{"formula": "MoZrN₂ (010)", "sg": "Pnma", "case": "slab thickness = 7.6 Å", "xc": "PBEsol", "surface energy [J/m2]": 2.5}